Computed values

transition-state theory on ωB97M-V//r2SCAN+rVV10 run on amorphous HfO2 surface bearing 6.7 OH groups per nm², reaction Hf(NMe2)4 → HfC8H24N4(H)* (in which the surface's O-H bond parts, with what it took from the surface in brackets; Hf(NMe2)4 = tetrakis(dimethylamido)hafnium) at a full inhibitor layer of benzotriazole (bound by benzotriazole + OH* → C6H4N3* + H2O; 4.2 per nm²), surface cell area 1.19 nm², p = 10 Pa (remark: not checked against measurements; a product has no bond to the surface, and might desorb; includes a rearrangement of the surface; one patch of a glass that a learned potential made; other bonds change too; the inhibitors move aside, over an unknown barrier; with estimated vibrations) finished: log10 of the net rate per site in s⁻¹, ignoring competing reactions (150 °C) = -20.9, log10 of the net rate per site in s⁻¹, ignoring competing reactions (250 °C) = -18.0, log10 of the net rate per site in s⁻¹, ignoring competing reactions (350 °C) = -15.9
transition-state theory on optB88-vdW//r2SCAN+rVV10 run on bare W(110), reaction WF6 → WF5* + F* at a full inhibitor layer of bis(dimethylamino)dimethylsilane (bound by SiMe2(NMe2)2 → SiC4H12N* + C2H6N*; 1.3 per nm²), less one molecule per cell,, 1.48 nm² cell, gas at 10 Pa (remark: not checked against measurements; other bonds change too; with estimated vibrations) finished: log10 of the net rate per site in s⁻¹, ignoring competing reactions (250 °C) = 4.1, log10 of the net rate per site in s⁻¹, ignoring competing reactions (400 °C) = 4.1, log10 of the net rate per site in s⁻¹, ignoring competing reactions (550 °C) = 4.0
optB88-vdW//r2SCAN+rVV10 run on GaN(0001), with OH on three in four of the top Ga atoms and H2O on the rest, RuO4 adsorbed, 1.05 nm² cell (remark: not checked against measurements; the polar slab has an unscreened field; the slab has a lower form) finished: molecular adsorption energy (negative if bound) = -0.44 eV
optB88-vdW//r2SCAN+rVV10 run on clean TiN (100) facet, tricarbonyl(trimethylenemethane)ruthenium adsorbed on a full inhibitor layer of phenol (bound by phenol → C6H5O* + ½ H2; 5.6 per nm²), less one molecule per cell,, 1.78 nm² supercell (remark: not checked against measurements) finished: molecular adsorption energy (negative if bound) = -0.91 eV
r2SCAN+rVV10 run on clean (0001) facet of Ru, reaction RuO4 → RuO4* (between the inhibitors) at a full inhibitor layer of butanoic acid (bound by nPrCOOH → C4H7O2* + ½ H2; 6.3 per nm²), less one molecule per cell,, 1.57 nm² supercell (remark: not checked against measurements; the inhibitors move aside, over an unknown barrier) finished: reaction energy (from the separated reactants to the adsorbed products) = -4.81 eV
rev-vdW-DF2//r2SCAN+rVV10 run on clean (100) facet of Cu, reaction HfCp(NMe2)3 → Hf(C5H5)(NMe2)2* + NMe2* (HfCp(NMe2)3 = (cyclopentadienyl)tris(dimethylamido)hafnium), 1.01 nm² supercell (remark: not checked against measurements) finished: reaction energy (from the separated reactants to the adsorbed products, with the surface annealed) = -1.36 eV
transition-state theory on rev-vdW-DF2//r2SCAN+rVV10 run on amorphous SiO2 with 4.1 OH per nm², reaction [C8H17O3P]H* + Hf(NMe2)4 → [C8H17O3P]Hf(NMe2)3* + HNMe2 (Hf(NMe2)4 = tetrakis(dimethylamido)hafnium) at a full inhibitor layer of octylphosphonic acid (bound by OctPO3H2 + OH* → PC8H18O3* + H2O; 4.1 per nm²), less one molecule per cell,, 1.45 nm² cell, gas at 10 Pa (remark: not checked against measurements; a higher saddle may lie on the way; an unconfirmed saddle; one patch of a glass that a learned potential made; the reference layer relaxed to a lower form; the slab has a lower form; with estimated vibrations) finished: Arrhenius activation energy of the reaction from the adsorbed state (250 °C) = 0.43 eV, log10 of the rate constant of the reaction from the adsorbed state in s⁻¹ (250 °C) = 8.2, log10 of the reverse rate constant in s⁻¹ (250 °C) = 4.2, log10 of the reaction probability per collision (250 °C) = -5.1
rev-vdW-DF2//r2SCAN+rVV10 run on native oxide of molybdenum, modeled as amorphous MoO3 with 4.1 OH per nm², reaction Ru(EtCp)(dmpd) → RuC14H20* (in which its Ru-C bond parts; Ru(EtCp)(dmpd) = (2,4-dimethylpentadienyl)(ethylcyclopentadienyl)ruthenium), 1.46 nm² supercell (remark: r2SCAN+rVV10 missed its lab check on barriers; a spin crossing wasn't calculated; an approximate top, which may be no true saddle; an electron probably moves on adsorption; its electronic state is in doubt; one patch of a glass that a learned potential made; the adsorbed molecule is an ion; the path was followed in a higher electronic state) finished: activation barrier (from the adsorbed state) = 0.74 eV
transition-state theory on optB88-vdW//r2SCAN+rVV10 run on bare Si-Co-Si-terminated CoSi2(111) surface, reaction MoO2Cl2 → MoO2Cl* + Cl* at a full inhibitor layer of aniline (bound by aniline → C6H6N* + H*; 3.6 per nm²), surface cell area 1.10 nm², p = 10 Pa (remark: not checked against measurements; from a constrained structure, not a true saddle; the inhibitors move aside, over an unknown barrier; the top may be a constrained point on the way into the layer; with estimated vibrations) finished: Arrhenius activation energy of the reaction from the adsorbed state (400 °C) = 0.85 eV, log10 of the rate constant of the reaction from the adsorbed state in s⁻¹ (400 °C) = 5.8, log10 of the reverse rate constant in s⁻¹ (400 °C) = 1.8, log10 of the reaction probability per collision (400 °C) = -8.0
optB88-vdW//r2SCAN+rVV10 run on H/Si0.5Ge0.5(100)-(2×1) (two H per dimer, one on each atom), reaction Ge-H* + Ru(EtCp)2 → Ge-Ru(EtCp)* + EtCpH (Ru(EtCp)2 = bis(ethylcyclopentadienyl)ruthenium), 1.22 nm² supercell (remark: r2SCAN+rVV10 missed its lab check on barriers; one random arrangement of the alloy) finished: activation barrier (from the adsorbed state) = 1.68 eV, transition-state energy (relative to the separated reactants) = 0.83 eV
transition-state theory on r2SCAN+rVV10 run on β-Si3N4(0001) with 6.0 Si-H and 6.0 NH per nm², reaction Si-H* + RuCp2 → Si-Ru(C5H5)* + CpH (RuCp2 = bis(cyclopentadienyl)ruthenium), 1.50 nm² cell, gas at 10 Pa (remark: this method missed its lab check on sticking probabilities; a lower path may exist) finished: log10 of the net rate per site in s⁻¹, ignoring competing reactions (150 °C) = -24.1, log10 of the net rate per site in s⁻¹, ignoring competing reactions (250 °C) = -19.6, log10 of the net rate per site in s⁻¹, ignoring competing reactions (350 °C) = -16.4, log10 of the net rate per site in s⁻¹, ignoring competing reactions (450 °C) = -14.1
optB88-vdW//r2SCAN+rVV10 run on amorphous Al2O3 surface bearing 7.2 OH groups per nm², reaction O-H* + SiH2Cl2 → O-SiH2Cl* + HCl, 1.11 nm² supercell (remark: r2SCAN+rVV10 missed its lab check on barriers; a lower path may exist; an adduct forms first, over the path's highest saddle; one patch of a glass that a learned potential made; the saddle covers only part of the step; the slab has a lower form) finished: transition-state energy of an earlier step on adsorption (relative to the separated reactants) = -0.46 eV